tetragonal Sc<sub>3</sub>LuS<sub>4</sub>F<sub>4</sub> [I4mm, tetragonal], under biaxial strain of +0.75% in the (110) plane by HISS+SOC => calculated smallest direct gap 2.146 eV, energy relative to the unstrained cell 0.949 meV/atom, mean in-plane stress, positive in tension 1.408 GPa